DFT (PBEsol) gives Mn8CrVHf6 (space group I4/mmm, #139) (with the lattice vectors of Ti6VCrMn8) (remark: doubtful) a net magnetic moment μ of 0.03 μB per atom.

vdW-DF3-opt1 predicts that BiAl3Te2 (space group I4/mmm, #139) has a V/N of 25.1 Å³ per atom.

r2SCAN meta-GGA gives W3CrTa4N4 (space group I4mm, #107) (+1.5% equibiaxial strain in (001)) a V/N of 12.3 Å³ per atom.

DFT (PBEsol) gives Mg2CdHf (space group P4/mmm, #123) a calculated E_g of 0.00 eV.